Simulation summary

| formula | space group | system | functional | density of states within about 0.4 eV of the Fermi level [states/eV per atom] |
|---|---|---|---|---|
| Sn2Si2CGe3 | Cmm2 | neutral Si vacancy (next to 1 C), 32-atom cell | DFT-PBEsol | 0.266 |
| TiVS3 | P2_1/m, No. 11 | substitutional Se on the S site (4-fold site), site fraction 1/18 | r²SCAN+SOC | 0.639 |